Simulation summary

1. In<sub>2</sub>Ga<sub>4</sub>AsP<sub>3</sub>Sb<sub>2</sub> in C2: PET-OMat-S+D3(BJ) (machine-learned potential) (remark: without LO-TO splitting) highest optical phonon frequency at Γ 329 cm-1
2. AuBO<sub>2</sub> in C2/c: rVV10 (remark: without LO-TO splitting) highest optical phonon frequency at Γ 1145 cm-1
3. ZrRuBr<sub>6</sub> in P31m: rVV10 (remark: without LO-TO splitting) highest optical phonon frequency at Γ 242 cm-1
4. CaGa<sub>2</sub>S<sub>2</sub>Te<sub>2</sub> in C2: LDA (remark: without LO-TO splitting) highest optical phonon frequency at Γ 361 cm-1